First-principles data

δ′-NbN (-2.4% biaxial strain in the (0001) plane) was studied in DFT (PBEsol), where its resistivity–mean free path product in the basal plane equals 26.75 10⁻¹⁶ Ω m², its c-axis resistivity–mean free path product equals 18.71 10⁻¹⁶ Ω m², its elastic strain energy equals 29.68 meV per atom and its mean biaxial stress (tension positive) equals -19.69 GPa.